Computed values

[r²SCAN+SOC] SrCaAuSi3 (Fmmm, orthorhombic), silicon-site antimony (SbSi) (site 1 of 2), 1 in 12: substitutional energy = 0.5 eV
[DSH] Mg2STe (I-42d, tetragonal): calculated maximum bandgap in the neighbourhood of the Fermi energy = 3.993 eV, calculated energy gap between occupied and unoccupied states = 3.993 eV
[r²SCAN+rVV10] PbAl2ZrO6 (P-3m1, trigonal): calculated band gap Eg = 1.0 eV
[GGA-PBEsol] Ti2Al3Pt3 (Pmmn, orthorhombic): ΔHf = -0.7 eV atom⁻¹
[r²SCAN] (111) Zr2Ir6B surface (Fm-3m, cubic), 9.3 Å film: E_vac − EF = 5.2 eV
[LDA] CsCl-type ruthenium aluminide: density of states within about 0.4 eV of the Fermi energy = 0.755 states/eV per atom
[PBEsol+D3(BJ)] SbP5 (Cm), Te substituting for P (site 2 of 5), 1 in 30 (remark: doubtful: it includes the strain energy of another functional's geometry): substitutional energy = 0.1 eV
[GGA-PBEsol] Ti6NO2 (P-31m) (remark: without LO-TO splitting): highest phonon wavenumber at q = 0 (without LO–TO splitting) = 596 cm-1
[HSE] (010) K2TlBr3 surface (Immm, orthorhombic), 13.1 Å film: calculated Eg^dir = 4.854 eV
[sX-LDA] Cs7NaTe8 (Cm): calculated band gap Eg = 1.3 eV
[MACE-MPA-0 (machine-learned potential)] Y6Ga2Al (P-62m): elastic tensor component C44 = 39.74 GPa, isotropic Poisson ratio (VRH) = 0.341, polycrystalline longitudinal sound velocity = 3.941 km/s, polycrystalline shear wave velocity = 1.936 km/s, Debye temperature from elastic wave velocities = 215.9 K
[OFR2] Rb4KH5 (R-3m, rhombohedral): calculated band gap Eg = 3.1 eV
[r²SCAN+rVV10] SrGe2I3Br3 (Cm, monoclinic): harmonic mean of the directional hole effective masses = 0.983 m_e, ΔH_mix relative to SrGe2Br6 (C2/m) and SrGe2I6 (C2/m) = 1.961 meV/atom
[SCAN0] ZrGe2N4 (R3m, rhombohedral), germanium-site aluminum (AlGe) (3-fold site), 1 in 8 (remark: doubtful: the moment doesn't fit the electron count, so bands are partly filled on this k-mesh): calculated maximum bandgap in the neighbourhood of the Fermi energy = 2.930 eV, calculated energy gap between occupied and unoccupied states = 0.000 eV, net spin magnetisation per cell = 0.750 μB, highest spin moment of any atom = 0.063 μB
[r²SCAN] (100) Zr4NbN4 surface (I4/m, tetragonal), 14.1 Å film: calculated band gap Eg = 0.0 eV
[SCAN] FrRbO4 (C2/m, monoclinic), oxygen-site chlorine (ClO) (site 1 of 2), 1 in 16: density of states within about 0.4 eV of the Fermi energy = 1.317 states/eV per atom